According to HSE06 (partly with r2SCAN force constants) + T-matrix and Boltzmann transport, Bi on Si's site in 4H-SiC (P63mc) (4H polytype, hexagonal (h) Si site, charge +1, no free-carrier scattering, 1e20 defects/cm³) (remark: the same calculation in r2SCAN missed its lab check on dopants that give free carriers; from a small supercell, whose images affect the defect strongly) has a mode-averaged phonon scattering rate at 2 THz due solely to defect-induced mass disorder of 5.1 ns⁻¹, a mode-averaged phonon scattering rate at 3 THz due solely to defect-induced mass disorder of 75 ns⁻¹, a mode-averaged phonon scattering rate at 4 THz due solely to defect-induced mass disorder of 880 ns⁻¹, a mode-averaged phonon scattering rate at 6 THz due solely to defect-induced mass disorder of 120 ns⁻¹, a mode-averaged phonon scattering rate at 8 THz due solely to defect-induced mass disorder of 62 ns⁻¹ and a mode-averaged phonon scattering rate at 12 THz due solely to defect-induced mass disorder of 70 ns⁻¹.